Relaxed structures from a DFT study of NH3 adsorbed on Mo(110) precovered with 6.2 I per nm²

They can include metastable forms and reference structures, such as a clean host or a free molecule. Learned potentials proposed many of the starting structures, and made any amorphous part.

A slab (H3I7Mo64N), relaxed in rev-vdW-DF2 with the first 32 atoms held:
75
Lattice="10.9074 0 0 -3.6358 10.2836 0 0 0 25" pbc="T T F"
Mo 0 0 6
Mo 2.727 0 6
Mo 5.454 0 6
Mo 8.181 0 6
Mo -0.909 2.571 6
Mo 1.818 2.571 6
Mo 4.545 2.571 6
Mo 7.272 2.571 6
Mo -1.818 5.142 6
Mo 0.909 5.142 6
Mo 3.636 5.142 6
Mo 6.363 5.142 6
Mo -2.727 7.713 6
Mo 0 7.713 6
Mo 2.727 7.713 6
Mo 5.454 7.713 6
Mo 0.909 1.285 8.226
Mo 3.636 1.285 8.226
Mo 6.363 1.285 8.226
Mo 9.089 1.285 8.226
Mo 0 3.856 8.226
Mo 2.727 3.856 8.226
Mo 5.454 3.856 8.226
Mo 8.181 3.856 8.226
Mo -0.909 6.427 8.226
Mo 1.818 6.427 8.226
Mo 4.545 6.427 8.226
Mo 7.272 6.427 8.226
Mo -1.818 8.998 8.226
Mo 0.909 8.998 8.226
Mo 3.636 8.998 8.226
Mo 6.363 8.998 8.226
Mo 2.731 0.002 10.445
Mo 4.521 2.588 10.417
Mo 6.362 5.138 10.445
Mo -0.002 0.004 10.469
Mo 8.172 0.006 10.458
Mo -0.896 2.56 10.459
Mo 1.809 2.584 10.461
Mo 7.287 2.562 10.461
Mo -1.812 5.14 10.473
Mo 0.917 5.136 10.501
Mo 3.62 5.146 10.461
Mo 0.004 7.708 10.473
Mo 2.741 7.704 10.459
Mo 5.45 7.714 10.469
Mo 8.165 7.724 10.454
Mo 1.832 10.272 10.461
Mo 6.279 1.344 12.524
Mo 6.314 9.033 12.548
Mo 0.944 1.272 12.564
Mo 3.609 1.262 12.607
Mo 8.235 3.831 12.576
Mo 5.467 3.89 12.607
Mo 4.569 6.399 12.564
Mo -0.977 6.475 12.574
Mo 0.951 8.955 12.576
Mo 9.087 1.297 12.742
Mo 2.784 3.816 12.68
Mo 0.002 3.853 12.735
Mo 1.822 6.426 12.736
Mo 7.266 6.414 12.735
Mo -1.807 9.008 12.735
Mo 3.624 8.997 12.741
I 7.328 0.603 14.957
N 3.061 3.621 14.951
I 6.921 4.466 14.985
I 0.049 5.75 15.013
I 7.409 8.258 14.965
I -0.085 9.981 14.985
I -0.09 1.929 15.053
I 3.603 7.155 15.053
H 3.857 3.017 15.179
H 2.222 3.211 15.384
H 3.23 4.541 15.377

A slab (H3I7Mo64N), relaxed in rev-vdW-DF2 with the first 32 atoms held:
75
Lattice="10.9074 0 0 -3.6358 10.2836 0 0 0 25" pbc="T T F"
Mo 0 0 6
Mo 2.727 0 6
Mo 5.454 0 6
Mo 8.181 0 6
Mo -0.909 2.571 6
Mo 1.818 2.571 6
Mo 4.545 2.571 6
Mo 7.272 2.571 6
Mo -1.818 5.142 6
Mo 0.909 5.142 6
Mo 3.636 5.142 6
Mo 6.363 5.142 6
Mo -2.727 7.713 6
Mo 0 7.713 6
Mo 2.727 7.713 6
Mo 5.454 7.713 6
Mo 0.909 1.285 8.226
Mo 3.636 1.285 8.226
Mo 6.363 1.285 8.226
Mo 9.089 1.285 8.226
Mo 0 3.856 8.226
Mo 2.727 3.856 8.226
Mo 5.454 3.856 8.226
Mo 8.181 3.856 8.226
Mo -0.909 6.427 8.226
Mo 1.818 6.427 8.226
Mo 4.545 6.427 8.226
Mo 7.272 6.427 8.226
Mo -1.818 8.998 8.226
Mo 0.909 8.998 8.226
Mo 3.636 8.998 8.226
Mo 6.363 8.998 8.226
Mo 0.002 0.012 10.437
Mo 3.633 5.127 10.433
Mo 2.746 7.712 10.426
Mo 8.163 7.714 10.427
Mo -0.9 2.56 10.46
Mo 1.817 2.57 10.47
Mo 4.536 2.582 10.459
Mo 7.271 2.571 10.457
Mo -1.816 5.149 10.484
Mo 0.91 5.147 10.454
Mo 6.372 5.147 10.486
Mo 0 7.713 10.478
Mo 5.454 7.713 10.454
Mo -0.91 10.279 10.455
Mo 1.816 10.278 10.482
Mo 4.535 10.279 10.488
Mo 4.479 6.45 12.546
Mo 0.929 1.263 12.565
Mo 6.315 1.341 12.572
Mo 8.23 3.8 12.573
Mo 2.705 3.879 12.562
Mo 1.84 6.41 12.64
Mo -1.005 6.476 12.579
Mo 1.008 8.95 12.574
Mo -1.839 9.016 12.644
Mo 6.431 8.971 12.551
Mo 3.626 1.285 12.739
Mo 9.075 1.292 12.716
Mo 0.009 3.858 12.741
Mo 5.468 3.852 12.716
Mo 7.261 6.406 12.759
Mo 3.648 9.018 12.761
I 5.424 7.714 14.858
I -0.348 9.65 14.943
I -0.148 1.964 15.003
I 3.781 3.18 14.998
I 0.369 5.79 14.95
I 7.129 0.546 15.062
I 7.398 4.603 15.053
H -2.309 7.539 16.338
N 8.039 7.663 17.187
H -2.682 8.611 17.522
H 8.423 7.023 17.887
